Crystal, Symmetry, Functional, Result
Ca3MoO6, R-3, r2SCAN, net spin moment 0.00 μ_B/atom
Ti2BS, "P63/mmc, hexagonal", PBEsol, shear modulus 123 GPa; Young modulus 296 GPa